| compound | system | functional | remark | log₁₀(p/bar) of the gas at 25 °C | log₁₀(p/bar) of the gas at 100 °C | log₁₀(p/bar) of the gas at 400 °C |
|---|---|---|---|---|---|---|
| one additional F atom incorporated in an amorphous Ru37Ta37N26 matrix | gas-phase F2 in equilibrium with the half-filled most stable site, ideal-gas approximation, mean over simulation cells | r²SCAN | not checked against measurements; a most stable site has a host atom moved to another place, and a lower one may have been missed; a learned potential made the glass | -107.4 | -84.1 | -42.8 |
| one additional F atom incorporated in an amorphous Ru50Ta50 matrix | gas-phase F2 in equilibrium with the half-filled most stable site, ideal-gas approximation, mean over simulation cells | PBEsol on rescaled r2SCAN geometries | not checked against measurements; a learned potential made the glass | -54.7 | -42.0 | -19.5 |